Simulation summary

Compound & Space group & System & Theory & Remark & Result \\
\hline
Fe2O3Pr2Se2 & I4/mmm & - & r²SCAN and PBEsol+U & - & wavenumber of the most intense infrared band 349 cm⁻¹; intensity of the strongest IR band 2729 km/mol; infrared intensity sum 7296 km/mol; ωLO,max 543 cm⁻¹ \\
InLaTe2 & Amm2 & conduction-band electrons & HSE06+SOC & - & (S²σ/τ)_max at room temperature 12 ×10¹⁰ W/(m K² s); (S²σ/τ)_max at T = 600 K 30 ×10¹⁰ W/(m K² s); (S²σ/τ)_max at T = 900 K 58 ×10¹⁰ W/(m K² s) \\
Ag6NbS8Ta & P-4m2 & - & r²SCAN and r²SCAN+rVV10 & - & ωLO,max 395 cm⁻¹ \\
Cu2Ga2SSe3 & C2 & at 600 kelvin & DFT-r2SCAN & - & frequency ω at which the normalized cumulative κL of 100 nm grains reaches 50% 45 cm⁻¹; frequency ω at which the normalized cumulative κL of 100 nm grains reaches 90% 89 cm⁻¹ \\
In4S3 & Pnnm & conduction-band electrons & HSE06+SOC & - & (S²σ/τ)_max at room temperature 6.0 ×10¹⁰ W/(m K² s); (S²σ/τ)_max at T = 600 K 19 ×10¹⁰ W/(m K² s); (S²σ/τ)_max at T = 900 K 34 ×10¹⁰ W/(m K² s) \\
Ba2Br2O & Ibam & - & r²SCAN and r²SCAN+rVV10 & - & static dielectric constant κ 8.6 \\
BiHO6Se2 & Cmc2_1 & - & r²SCAN+rVV10 and r²SCAN & signs depend on the cell's orientation & piezoelectric stress constant (e15) -0.02 C/m²; piezoelectric stress constant (e24) -0.05 C/m²; piezoelectric stress constant (e31) -0.03 C/m²; piezoelectric stress constant (e32) -0.10 C/m²; piezoelectric stress constant (e33) -0.32 C/m² \\
CuSScSrTe2 & Cmcm & p-type carriers & HSE06+SOC & - & thermopower S with 1e+18 carriers/cm³ at 600 K 519 μV K⁻¹; thermopower S with 1e+19 carriers/cm³ at 600 K 326 μV K⁻¹; thermopower S with 1e+20 carriers/cm³ at 600 K 167 μV K⁻¹; thermopower S with 1e+21 carriers/cm³ at 600 K 49 μV K⁻¹ \\
ZnAl2GeN4 & I-42m & electrons & HSE06+SOC & - & thermopower S with 1e+18 carriers/cm³ at 900 K -482 μV K⁻¹; thermopower S with 1e+19 carriers/cm³ at 900 K -288 μV K⁻¹; thermopower S with 1e+20 carriers/cm³ at 900 K -124 μV K⁻¹ \\
perovskite O3SmTi & - & at 300 kelvin & r²SCAN+U & - & 100 × F_cubic/F_harmonic at classical thermal displacements 14; % of heat-carrying phonon scattering from 4ph processes 5; percentage contribution of tunneling to thermal conductivity 8 \\
AuGe4Rb3 & Pmmn & at 300 kelvin & DFT-r2SCAN & - & phononic part of the thermal conductivity for heat flow along the crystallographic a axis 0.43 W/(m·K); lattice thermal conductivity along the b axis 0.36 W/(m·K); κL along c 0.82 W/(m·K) \\
Ba3HfO9Zr2 & P-3m1 & at 600 kelvin & DFT-r2SCAN & - & wavenumber below which vibrational modes carry 50% of the heat current 100 cm⁻¹; wavenumber below which vibrational modes carry 90% of the heat current 301 cm⁻¹ \\
F4MgNi & I4_1md & - & r²SCAN+U and HSE06 & - & C11 228 GPa; C12 23.6 GPa; C13 80.9 GPa; C33 211 GPa; C44 50.3 GPa; C66 18.9 GPa \\
Na(CH4ON2)Cl·H2O & C2 & - & r²SCAN+rVV10 & - & vibrational free energy F_vib at T = 50 K 193 meV/atom; vibrational free energy F_vib at T = 100 K 192 meV/atom; vibrational free energy F_vib at T = 200 K 183 meV/atom; vibrational free energy F_vib at T = 298 K 169 meV/atom; vibrational free energy F_vib at T = 600 K 101 meV/atom; vibrational free energy F_vib at T = 1000 K -29 meV/atom \\
SeO2 & P42/mbc & electrons & HSE06+SOC & - & thermopower S with 1e+18 carriers/cm³ at 600 K -654 μV K⁻¹; thermopower S with 1e+19 carriers/cm³ at 600 K -456 μV K⁻¹; thermopower S with 1e+20 carriers/cm³ at 600 K -264 μV K⁻¹; thermopower S with 1e+21 carriers/cm³ at 600 K -106 μV K⁻¹ \\
MgNdSi2 & I4_1/amd & - & DFT-r2SCAN & - & rms atomic displacement of neodymium per Cartesian direction at 0 K 0.035 Å; rms atomic displacement of magnesium per Cartesian direction at 0 K 0.059 Å; rms atomic displacement of silicon per Cartesian direction at 0 K 0.051 Å \\
CoO2 & C2/m & at 300 kelvin & r²SCAN+U+rVV10 & - & lattice contribution to the thermal conductivity along a within one grain of size 100 nm 110 W/(m·K); lattice thermal conductivity along the b axis within a single 100 nm grain 94 W/(m·K); lattice contribution to the thermal conductivity along c within one grain of size 100 nm 40 W/(m·K) \\
FeB-type SiTi & - & - & DFT-r2SCAN & - & average phonon frequency 297 cm⁻¹; Debye temperature ΘD based on the mean phonon frequency ⟨ω⟩ 570 K; maximum phonon gap 17 cm⁻¹; energy of zero-point lattice vibrations 55.3 meV/atom; isochoric specific heat capacity (298 K) 0.549 J/g·K \\
SbScTe3 & Pnma & - & r²SCAN+rVV10 & - & rms atomic displacement of scandium per Cartesian direction at 0 K 0.050 Å; rms atomic displacement of antimony per Cartesian direction at 0 K 0.047 Å; rms atomic displacement of tellurium per Cartesian direction at 0 K 0.042 Å \\
Mg2ZrTiN4 & P2/m & - & DFT-r2SCAN & has imaginary modes & electronic contribution to the dielectric constant 8.94; index of refraction (n) 2.99; Δn 0.605; normal-incidence reflectance below the band gap 0.249; optical polarizability 14.8 Å³ per formula unit; ωLO,max 693 cm⁻¹ \\
CoTiF6 & R-3 & at 300 K & r²SCAN+U & - & lattice thermal conductivity 4.2 W/(m·K); κL (isotopically pure) 4.2 W/(m·K); κL at 100 nm grain size 3.6 W/(m·K); lattice heat diffusivity 1.6 mm²/s; CV/V 2.61 MJ/(m³ K); heat-capacity-weighted anharmonic phonon linewidth as a percentage of frequency 3.2 \\
AgTeTl & Pnma & - & r²SCAN+rVV10 and r²SCAN & - & wavenumber of the most intense infrared band 110 cm⁻¹; intensity of the strongest IR band 118 km/mol; infrared intensity sum 441 km/mol; ωLO,max 135 cm⁻¹ \\
Ba2O4V & P2_1/c & - & r²SCAN+U & - & isochoric specific heat capacity (298 K) 0.373 J/g·K \\
F6FeSn & P-1 & - & r²SCAN+U & - & isochoric specific heat capacity (298 K) 0.581 J/g·K \\